Computed values

orthorhombic La2 O5 Sr2 (Cmcm, No. 63), (001) surface by r2SCAN+rVV10 => surface energy 0.98 J/m²